Computed values

crystal	symmetry	system	functional	result
Ni3Sn2	Pnma	(001) surface, 16.4 Å film	PBE	surface energy γ 1.12 J m-2
α-tin(111)	-	d_slab = 11.3 Å, hydrogen termination	PW91	average DOS within approximately ±0.2 eV of the Fermi level 0.026 states/eV per atom; γ (relative to bulk and molecular H₂) 0.317 J m-2